Simulation summary

crystal; space group; method; remark; energy relative to the β-tin structure [meV/atom]
Sn; Fm-3m; PW91; doubtful: it includes the strain energy of another functional's geometry; 31.48